Computed values

formula	space group	functional	average volume per atom [Å³/atom]
tetragonal K₂ZnSiO₄	I-4	r²SCANh	14.3